DFT results

| crystal | space group | system | method | result |
|---|---|---|---|---|
| AcSi2P2N7 | Pmn21 | - | r²SCAN | shear modulus 91 GPa; Young's modulus 210 GPa |
| ScNbN$_2$ | P6$_3$/mmc | - | GGA-PBE | density 6.33 g/cm³; energy above competing phases -124 meV/atom; cohesive energy 7.06 eV/atom; states at Fermi level 0.00 per eV per atom |
| HfO2: polar orthorhombic HfO2 with 1 Al added, and 1 Hf and 2 O removed, in charge state +1, structure b28b29 | - | - | PBEsol | energy from the start 0.02 eV |
| Zr$_2$Ru$_3$Sb$_2$ | R3m | - | r²SCAN | density 9.42 g/cm³; cohesive energy 5.75 eV/atom |
| La$_3$GdO$_6$ | Pm | - | r²SCAN | theoretical least direct gap 4.26 eV |
| Th2NiC2 | I4/mmm | (110) surface, no spin | r2SCAN+rVV10 | surface energy 1.40 J/m² |
| NiCu3Al7 | R3m | - | r²SCAN | formation energy -0.32 eV per atom |
| ThHfSb | I4/mmm | - | r2SCAN+rVV10 | volume 26.4 Å³ per atom |
| MgTe with 45% ZnTe, doped with 10^15.8 cm⁻³ Li, grown at 700 °C with anion share 1 | - | - | HSE (33% exact exchange) defect energies in mass action | log10 of the holes per cm³ 15.76; log10 of the compensating charge per cm³ 13.27 |
| SrBe$_2$N$_2$ | I4/mcm | neutral N vacancy | r²SCAN | change of the net moment by a vacancy 0.00 μB |
| Ta3Sn | Pm-3n | - | r²SCAN | density 14.82 g/cm³; energy above competing phases -42 meV/atom; cohesive energy 6.87 eV/atom; states at Fermi level 1.21 per eV per atom |
| PdPb | P6$_3$/mmc | - | r2SCAN+rVV10 | density 12.04 g/cm³; cohesive energy 4.05 eV/atom; states at Fermi level 0.511 per eV per atom |
| H3C–Si–O–Si(NH)–F dimers | - | - | GGA-PBE | strain and crowding energy 0.82 eV per dimer; ionisation energy 4.81 eV |
| LiYTe$_2$ | P3m1 | H at an interstitial site | the study of a defect in HSE06 (on r2SCAN+rVV10's structures) | defect's donor level by HSE06, below the conduction-band bottom 1.10 eV; defect's acceptor level by HSE06, above the valence-band top 0.92 eV; defect's deepest level by HSE06, from the nearer band edge 0.92 eV |
| Cu$_3$Al$_2$Se$_4$Br | I$\bar{4}$m2 | - | HSE06+D3 | volume 21.2 Å³ per atom |
| Ni4Bi3Sb | Pmm2 | (001) surface | learned potential, on a structure that it relaxed and DFT didn't | adsorption energy of H by a learned potential, which relaxed the structure -0.27 eV; adsorption energy of O by a learned potential, which relaxed the structure 1.27 eV; adsorption energy of H less that of O by a learned potential, which relaxed the structure -1.54 eV |